DFT results

| compound | symmetry | theory | remark | formation energy [eV/atom] |
|---|---|---|---|---|
| trigonal Sn2WS5Se | P3m1 | rev-vdW-DF2 | - | -0.4 |
| WNi2Si2 | I4/mmm | DFT-LDA | doubtful: it includes the strain energy of another functional's geometry | -0.3 |
| tetragonal PbGe2SeTe2 | I4/mmm | GGA-PBEsol | - | -0.2 |
| cubic CuNiLa2 | Fm-3m | HSE06 hybrid DFT | doubtful: it includes the strain energy of another functional's geometry | -0.2 |
| rhombohedral ordered Mg0.75Cd0.25O | R-3m | r2SCAN meta-GGA | - | -2.5 |
| tetragonal Cd3NiTi8 | P4/mmm | r2SCAN meta-GGA | - | -0.1 |
| HfIrNi | Cmcm | HSE06 hybrid DFT | - | -0.7 |
| cubic SnGaNb6 | Pm-3 | GGA-PBEsol | - | -0.2 |